First-principles data

At the rVV10 level, chromite (FeCr$_2$O$_4$) shows a lattice parameter along the a axis of 8.414 Å. Experiment gives it a = 8.36 Å (spinel).